The etch step (*Ge)3GeH + H(g) → (*Ge)2GeH2 + *Ge• (H• breaking the Ge-Ge back bond) on hydrogen-terminated germanium (111) with one Ge-H bond per top-layer atom (1.25 nm² cell) was studied in r²SCAN+rVV10, where its ZPE(product) − ZPE(separated reactants) equals 0.18 eV.
Within r²SCAN+rVV10, the etch step (*N)2Si(OH)2 + H2O(g) → (*N)Si(OH)3 + *NH (H2O breaking the Si-N back bond; once the site has reacted with 1 H2O) on NH2/NH-terminated a-Si3N4 (4.3 NH2 nm⁻², 4.3 NH nm⁻²) (at the Si that starts bonded to O at 1.65, O at 1.66, N at 1.74 and N at 1.74 Å, whose 1.74 Å bond breaks, 1.16 nm² cell) (remark: its edge-sharing tetrahedra may be unusually reactive; one patch of a glass that a learned potential made; one site of one small amorphous model; the surface is metastable, as it has a lower form) is found to have a ZPE(product) − ZPE(separated reactants) of 0.14 eV.